Crystal; Space group; Case; Method; Remark; Formation energy [eV per atom]
YHfB₄; P6/mmm, #191; periodic 2/2 multilayer; DFT (PBEsol); -; -0.86
HfPtSi; P-62m; -; DFT (PBEsol); -; -1.12
Pt₅Cu; P-62m, #189; -; PET-OMat-S (machine-learned potential); -; -0.01
Ca₂Pt₃Sb; R-3m, #166; -; r2SCAN meta-GGA; -; -0.97
Sn₂GeSi₇; Imm2, #44; -; WC; doubtful: it includes the strain energy of another functional's geometry; 0.09
Ba2O5I; C2; -; r2SCAN meta-GGA; -; -1.78
LuSc₃B₈; P6/mmm, #191; -; DFT (PBEsol); -; -0.85
BaIn₂P₂; P6₃/mmc, #194; -; optB86b-vdW; doubtful: it includes the strain energy of another functional's geometry; -0.62
Ba₂AlAsO₆; Fm-3m, #225; -; MACE-MPA-0 (machine-learned potential); -; -2.42
Co6SiGe2; P-62m; -; MACE-MPA-0 (machine-learned potential); -; -0.19
Ge₅SnN₈; R-3m, #166; -; DFT (PBEsol); -; -0.02
HfTa₂Mo₃C₆; P4/mmm, #123; -; PET-MAD-S 1.6 (machine-learned potential); -; -0.38
Au2ZnCl4; I-42m; -; DFT (PBEsol); -; -0.40
SrNiCuGa; R3m; -; r2SCAN+rVV10; -; -0.30
BaPtZnAl₂; I4mm, #107; -; HSE06 hybrid DFT; -; -0.61
V₇Ge; Pm-3, #200; -; OFR2; -; -0.19